Computed values

Formula	Symmetry	Method	Remark	Result
La3MnAl3Sn2	P-62m	DFT (r2SCAN)	-	ρ × λ (worst axis) 42.2 ×10⁻¹⁶ Ω m²
SrPd2GeSi	I4mm	hybrid DFT (HSE06)	-	computed energy gap 0.00 eV
tavorite-type LiCr(PO4)F	-	r2SCAN+U	-	electron band mass 2.90 m_e
Hf3ZrV8	P3m1	DFT (r2SCAN)	-	volume scaling exponent of the magnetic moment 4.02; B 113 GPa
Sm2ThS5	Pnma	DFT (r2SCAN)	-	avg. Bader vol. (Sm) 17.8 Å³; avg. Bader vol. (Th) 19.6 Å³; avg. Bader vol. (S) 25.9 Å³
Ce3Ag4Ge4	Immm	DFT (r2SCAN)	-	5d orbital population per Ce atom (occupied states) 2.2; mean energy of the filled cerium 5d states measured from the Fermi level -2.40 eV; 4f orbital population per Ce atom (occupied states) 1.2; mean energy of the filled cerium 4f states measured from the Fermi level -0.31 eV; 4d orbital population per Ag atom (occupied states) 9.7; mean energy of the filled silver 4d states measured from the Fermi level -5.15 eV
KAc(SO4)2	P-1	DFT (r2SCAN)	-	principal component of the electric field gradient at the potassium site 1.35 ×10²¹ V/m²; EFG asymmetry parameter η at the K site 0.49; K quadrupolar coupling constant CQ (absolute value) 1.97 MHz; highest K NQR frequency 1.02 MHz; principal component of the electric field gradient at the actinium site 17.0 ×10²¹ V/m²; EFG asymmetry parameter η at the Ac site 0.62
CrPdPt2	P4/mmm	DFT (r2SCAN)	-	DOS at EF with SOC 1.15 per eV per atom
Ba2HOBr	Cmme	r2SCAN+rVV10	-	computed energy gap 3.71 eV
BaMnC	P4/nmm	r2SCAN+rVV10	-	total magnetic moment per atom 0.00 μ_B/atom
Am3CmV4O16	C222	DFT (r2SCAN)	-	electron band mass 31.00 m_e
C14H12N2O2	Pc	r2SCAN+rVV10	-	formation energy per atom -0.12 eV/atom
Li3PaTi2Te6	C2/m	hybrid DFT (HSE06)	-	computed minimum direct band gap 1.02 eV
Ba2InGa	Amm2	DFT (r2SCAN)	elastically unstable	elastic tensor component C44 14.8 GPa; elastic tensor component C55 -2.5 GPa; elastic tensor component C66 15.0 GPa
Mg2(O2)F5	Cmmm	DFT (r2SCAN)	-	band gap pressure coefficient 24.6 meV/GPa; computed volume deformation potential of the band gap aV -1.99 eV; computed change in the smallest direct energy gap per unit volumetric strain -2.10 eV; volume scaling exponent of the magnetic moment 0.38; B 80.7 GPa
Ti3Se3S	P6_3/m	DFT (r2SCAN)	-	principal component of the electric field gradient at the sulfur site 2.70 ×10²¹ V/m²; EFG asymmetry parameter η at the S site 0.00; S quadrupolar coupling constant CQ (absolute value) 4.54 MHz; highest S NQR frequency 2.27 MHz
CoPt	Cmcm	DFT (r2SCAN)	-	unscreened Drude ħω_p 5.97 eV; smallest principal value of unscreened ħω_p 5.07 eV; Q_LSP (−ε′/ε″) at 633 nm 0.34; solar energy absorption of an opaque layer 32 %; luminous transmittance of a 10 nm thick film 15 %; spectral width of the indefinite-permittivity range 0.00 eV
K2LiPaS4	P2/m	r2SCAN+rVV10	-	average partial charge on potassium by Bader partitioning 0.80 e; average partial charge on lithium by Bader partitioning 0.91 e; average partial charge on protactinium by Bader partitioning 2.35 e; average partial charge on sulfur by Bader partitioning -1.21 e
Cs4TlMn3Br12	Im-3m	hybrid DFT (HSE06)	-	computed band gap with SOC 0.53 eV
GdMgGa	P-62m	DFT (r2SCAN)	-	Mg quadrupolar coupling constant CQ (absolute value) 1.88 MHz; highest Mg NQR frequency 0.528 MHz
NaSrInBr4	Imma	r2SCAN+rVV10	-	b-axis hole mass mh,b 0.51 m_e; a-axis hole effective mass 2.1 m_e; mh* (∥ c) 35 m_e
RbK2DyV2O8	P-3m1	DFT (r2SCAN)	4f levels left out	hull distance 0.0 meV/atom; crystallographic density Dx 3.97 g/cc
YbFe6Ge6	P6/mmm	DFT (r2SCAN)	-	ρ × λ (worst axis) 48.2 ×10⁻¹⁶ Ω m²
Pt2CuSn	P4/mmm	DFT (r2SCAN)	-	DOS at EF with SOC 0.30 per eV per atom